Computed values

With rev-vdW-DF2, we obtain for the elementary step SiH3CH3* ⟶ CH3* + SiH3* on Mo3Si(110) (Si termination) precovered with 3.7 PF3/nm² (1.35 nm² of surface per periodic cell) (remark: this method missed its lab check on clean surfaces' barriers; the layer rearranges into a higher form than its reference, and a lower one may exist) a reaction barrier measured from the adsorbed reactant of 1.15 eV, an activation barrier for the back reaction starting from separately adsorbed products of 0.80 eV, an apparent activation barrier, referenced to the gas-phase reactant of 0.18 eV and a transition-state destabilisation relative to the clean surface, both energies referenced to the gas (positive = less stable) of 0.72 eV.